Simulation summary

DFT-HSE06 run on diamond cubic Si, C_i–Au_Si pair, charge 0, spin 3/2, about Cs symmetry, nucleus: Au with 5 Si at 2.48 to 2.64 Å, part of the defect, 3.57 Å from the atom with the most spin (remark: a state with opposed spins is lower; the ground state is unsure) finished: ∫(ρ↑ − ρ↓) dV over the atom's Voronoi cell = 0.303 electrons, atomic s spin population ρs (PAW sphere) = -0.002 electrons, integrated p spin density inside the atomic PAW sphere = 0.145 electrons, integrated d spin density inside the atomic PAW sphere = 0.047 electrons